Formula; Symmetry; Case; Theory; Remark; max. stable charge state [e]
monoclinic HfO2; P21/c; Zr on Hf's site next to a vacancy of Hf; HSE06; "the host may rearrange around Zr_Hf–v_Hf(+1); a lower state of Zr_Hf–v_Hf(+1) may be missing; shallow levels aren't counted"; 1